Calculated properties

Crystal; System; Functional; Remark; Result
amorphous Si3N4 substrate covered with NH2 at 4.3 per nm² and NH at 4.3 per nm²; "etch step (*N)2SiF2 + HF(g) + HF(g) → (*N)SiF3 + *NH + HF(g) (HF breaking the Si-N back bond, with a second HF as the proton's relay; once the site has reacted with 1 HF; the site also has a dative bond to *NH), at the Si that starts bonded to F at 1.64, F at 1.68, N at 1.86, N at 1.96 and N at 1.96 Å, whose 1.86 Å bond breaks, 1.16 nm² cell"; r²SCAN+rVV10; "one patch of a glass that a learned potential made; one site of one small amorphous model; other bonds change too; the saddle covers only a later part of the step; the surface is metastable, as it has a lower form"; "Si-F distance at the transition state (a bond that the reaction forms) 2.94 Å; F-H distance at the transition state (a bond that the reaction forms) 1.03 Å; N-H distance at the transition state (a bond that the reaction forms) 1.03 Å; transition-state F-H bond length, shorter of the two bonds broken 1.34 angstrom; F-H distance at the TS (longer of the two bonds cleaved) 3.63 angstrom; silicon–nitrogen separation in the transition state for the bond that breaks 3.32 angstrom"
amorphous SiO2 with an areal fluorine density of 4.1 atoms/nm²; "etch step (*O)2SiF2 + CH3F(g) → (*O)SiF3 + *OCH3 (CH3F breaking the Si-O back bond; once the site has reacted with 1 HF), 1.45 nm² slab cell, reaction at the Si with starting bonds of 1.56 and 1.57 Å to F and 1.60 and 1.60 Å to O, of which the 1.60 Å one is cleaved"; r²SCAN+rVV10; "one patch of a glass that a learned potential made; one site of one small amorphous model; the surface is metastable, as it has a lower form"; "Si-F distance at the transition state (a bond that the reaction forms) 1.71 Å; O-C distance at the transition state (a bond that the reaction forms) 2.17 Å; fluorine–carbon separation in the transition state for the bond that breaks 2.16 angstrom; silicon–oxygen separation in the transition state for the bond that breaks 1.72 angstrom; ν_imag(TS) (lower bound) 435 1/cm"
Si(100)-(2×1):H with one H per dimer atom; etch step (*Si)2(*SiH)Si• + C2F6(g) → (*Si)2(*SiH)SiF + CF3(CF2)(g) (the dangling bond taking F from C2F6), in-plane cell area of 1.18 nm²; r²SCAN+rVV10; -; "Si-F distance at the transition state (a bond that the reaction forms) 2.07 Å; fluorine–carbon separation in the transition state for the bond that breaks 1.68 angstrom; ν_imag(TS) (lower bound) 701 1/cm"